First-principles data

- MgCdHg6S8 (P-42m), Br_S (next to 1 Cd and 3 Hg), sublattice concentration 1/16: SG4 (remark: doubtful: it includes the strain energy of another functional's geometry) substitution energy E_sub 0.0 eV